Computed values

PET-OMAD-S+D3(BJ) (machine-learned potential) gives SnZnCu2Se3S (P1) a ΔHf of -0.36 eV/atom.